[r2SCAN+rVV10] GdCeSbI2 in P3m1, no. 156: magnetic moment = 0.00 μB/atom
[r²SCAN] Ag5Pd6Mn in Cmmm, no. 65: magnetic moment = 0.00 μB/atom
[r²SCAN] Ti4MgSe8 in C2/m, no. 12: magnetic moment = 0.15 μB/atom
[r²SCAN] CdPd2F6 in P-1: magnetic moment = 0.00 μB/atom
[r²SCAN] NiCe2O2Se2 in P-4m2, no. 115: magnetic moment = 0.01 μB/atom
[r2SCAN+rVV10] LiCu5Br12 in C2/m: magnetic moment = 0.00 μB/atom
[r²SCAN] AuPdCa2N in P4/mmm, no. 123: magnetic moment = 0.00 μB/atom
[r²SCAN] Gd2CBr in P63/mmc, no. 194: magnetic moment = 3.69 μB/atom